monoclinic HfO2 (P21/c), interstitial Mo, net spin 2 μB at charge +4 and 1 μB at charge +3 | DD-r²SCAN (remark: the spin is unsure; an unsure charge correction; the host also self-traps holes; such values missed their lab check) | spectral width of the emission at T = 0 K (h⁺ capture, initial q = +3) 0.49 eV
elemental silicon-I, (V_Si + C_Si) complex, net spin 0 μB at charge 0 and 1 μB at charge -1 | r2SCAN (remark: the spin is unsure; may be a broken-symmetry spin state; such values missed their lab check) | PL FWHM (0 K, electron capture, initial charge 0) 0.12 eV | spectral width of the emission at T = 0 K (h⁺ capture, initial q = -1) 0.11 eV
c-diindium trioxide, (V_O + V_O) complex, net spin 1 μB at charge +3 and 0 μB at charge +2, in a metastable form at charge +3 | HISS (remark: one charge is never the lowest (negative U); the pair isn't bound at some charges; such values missed their lab check) | PL FWHM (0 K, electron capture, initial charge +3) 0.37 eV
4H-carborundum, (V_Si + O_C) complex, on the hexagonal site of C and the quasi-cubic site of Si, net spin 2 μB at charge 0 and 1 μB at charge -1 | HISS (remark: such values missed their lab check) | PL FWHM (0 K, electron capture, initial charge 0) 0.42 eV | spectral width of the emission at T = 0 K (h⁺ capture, initial q = -1) 0.39 eV